Simulation summary

zircon-type ScPO4 (I41/amd), (110) surface, 9.4 Å film / PW91 (remark: doubtful: it includes the strain energy of another functional's geometry) / surface formation energy: 0.75 J m⁻²
Sc₂CO(10-10) (R-3m), film 3.7 angstroms in thickness / DFT-PBEsol / surface formation energy: 2.32 J m⁻²
Mn₂BaP₂(101) (I4/mmm), film 10.8 angstroms in thickness / DFT-r2SCAN (remark: doubtful: it includes the strain energy of another functional's geometry) / surface formation energy: 1.01 J m⁻²
Sc3InAlN5 (Cm), (010) surface, 6.7 Å film / DFT-PBEsol / surface formation energy: 1.15 J m⁻²
GaAlIn₄As₆(010) (Cm), film 6.3 angstroms in thickness / DFT-PBE (remark: doubtful: it includes the strain energy of another functional's geometry) / surface formation energy: 0.54 J m⁻²
TlInS2-II (R-3m), (11-20) surface, 5.8 Å film / DFT (LDA) (remark: doubtful: it includes the strain energy of another functional's geometry) / surface formation energy: 0.60 J m⁻²
Ag₂AuTi(110) (P4/mmm), film 9.5 angstroms in thickness / EAM (force field) / surface formation energy: 0.83 J m⁻²
NiRhAs(100) (P4/nmm), film 8.9 angstroms in thickness / DFT-PBEsol / surface formation energy: 1.77 J m⁻²
VTiHfN₃(010) (Imm2), film 6.5 angstroms in thickness / PET-OMat-S (machine-learned potential) / surface formation energy: 1.13 J m⁻²
tin dioxide(0001) (P3₁21), film 8.3 angstroms in thickness / MACE-MPA-0 (machine-learned potential) / surface formation energy: 0.30 J m⁻²
cadmium(001) (I4/mmm), film 10.1 angstroms in thickness / DFT-PBEsol / surface formation energy: 0.92 J m⁻² [expt.: Cd (phase not stated): mean surface energy = 0.675 J/m² (563 to 573 K)]
Al₂NP(11-20) (R3m), film 8.6 angstroms in thickness / DFT-PBE (remark: doubtful: it includes the strain energy of another functional's geometry) / surface formation energy: 0.39 J m⁻²
PtPdTe4 (P21/c), (010) surface, 13.5 Å film / PET-MAD-S 1.6+D3(BJ) (machine-learned potential) / surface formation energy: 0.40 J m⁻²
indium(I) iodide(001) (Cmcm), film 4.7 angstroms in thickness / DFT (LDA) (remark: doubtful: it includes the strain energy of another functional's geometry) / surface formation energy: 0.20 J m⁻²
SnGa₄Ba(11-20) (P3m1), film 9.5 angstroms in thickness / DFT (LDA) (remark: doubtful: it includes the strain energy of another functional's geometry) / surface formation energy: 0.68 J m⁻²
B2 FeCo (Pm-3m), (110) surface, 4.0 Å film / DFT (LDA) (remark: doubtful: it includes the strain energy of another functional's geometry) / surface formation energy: 2.78 J m⁻²